DFT results

Q: What does PBE+U give for double perovskite strontium nickel tungstate in I4/m, No. 87?
A: The formation energy from the elements is -2.62 eV atom⁻¹.

As measured, RuSi (phase not stated) has a formation enthalpy of -15.9 kcal/mol (298 K).
Task: estimate the PET-OMat-S (machine-learned potential) result for ruthenium monosilicide in F-43m, No. 216.
Answer: formation energy from the elements 0.30 eV atom⁻¹

In experiments on GeTe (R3m), the formation enthalpy is -32.64 kJ/mol (298 K).
Q: What does PBE give for cubic GeTe in Fm-3m?
A: The formation energy from the elements is -0.08 eV atom⁻¹.

Task: estimate the LDA result for GeSSe in Pc, No. 7 (remark: doubtful: it includes the strain energy of another functional's geometry).
Answer: formation energy from the elements -0.28 eV atom⁻¹

Q: What does vdW-DF give for YAsSe2Te2 in P-6m2, No. 187 (remark: doubtful: it includes the strain energy of another functional's geometry)?
A: The formation energy from the elements is -0.53 eV atom⁻¹.

Task: estimate the PBE result for Gd2EuO3 in Imm2, No. 44.
Answer: formation energy from the elements -2.71 eV atom⁻¹

Q: What does PBEsol give for MgCdAlGa3S8 in R3m?
A: The formation energy from the elements is -0.82 eV atom⁻¹.

Q: What does PET-MAD-S 1.6+D3(BJ) (machine-learned potential) give for an atomically thin sheet of Zn3Pb2SiCl18?
A: The formation energy from the elements is -1.11 eV atom⁻¹.

Q: What does PET-OMAD-S (machine-learned potential) give for In2AlGaAs4 in P3m1, No. 156?
A: The formation energy from the elements is -0.26 eV atom⁻¹.

Task: estimate the PBE result for In3GaSb4 in Amm2.
Answer: formation energy from the elements -0.14 eV atom⁻¹

Task: estimate the MS2 result for Cd7S6Se in R3m, No. 160 (remark: doubtful: it includes the strain energy of another functional's geometry).
Answer: formation energy from the elements -0.60 eV atom⁻¹

Task: estimate the LDA result for MgZn2O3 in P3m1, No. 156.
Answer: formation energy from the elements -2.14 eV atom⁻¹

Q: What does LDA give for AgTe in F-43m, No. 216?
A: The formation energy from the elements is 0.13 eV atom⁻¹.

Q: What does r2SCAN+rVV10 give for CuFeC2O6 in R-3?
A: The formation energy from the elements is -1.37 eV atom⁻¹.

Task: estimate the rev-vdW-DF2 result for Ge5SiN8 in Pm (remark: doubtful: it includes the strain energy of another functional's geometry).
Answer: formation energy from the elements -0.26 eV atom⁻¹

Q: What does r²SCAN give for Hf2Ag in I4/mmm, No. 139?
A: The formation energy from the elements is -0.11 eV atom⁻¹.

Q: What does PBE+D4 give for In2Ga2SSe3 in P3m1 (remark: doubtful: it includes the strain energy of another functional's geometry)?
A: The formation energy from the elements is -0.54 eV atom⁻¹.

Task: estimate the rev-vdW-DF2 result for HfSiCSn in P3m1, No. 156.
Answer: formation energy from the elements 0.50 eV atom⁻¹

Q: What does LDA give for HfSn4S10 in P-3m1 (remark: doubtful: it includes the strain energy of another functional's geometry)?
A: The formation energy from the elements is -0.75 eV atom⁻¹.

Q: What does PET-OMat-S (machine-learned potential) give for LaNi2ZnSi in I4mm, No. 107?
A: The formation energy from the elements is -0.55 eV atom⁻¹.

Task: estimate the WC result for Bi2TiAlO6 in P4/mmm (remark: doubtful: it includes the strain energy of another functional's geometry).
Answer: formation energy from the elements -2.25 eV atom⁻¹

Task: estimate the PBE result for Ta3Nb2C5 in I4/mmm, No. 139.
Answer: formation energy from the elements -0.63 eV atom⁻¹

Task: estimate the MACE-MPA-0 (machine-learned potential) result for gold dioxide in Fm-3m, No. 225 (remark: doubtful: it includes the strain energy of another functional's geometry).
Answer: formation energy from the elements 0.27 eV atom⁻¹

Task: estimate the PET-OMat-S (machine-learned potential) result for PtNiSi2 in P4mm, No. 99.
Answer: formation energy from the elements -0.48 eV atom⁻¹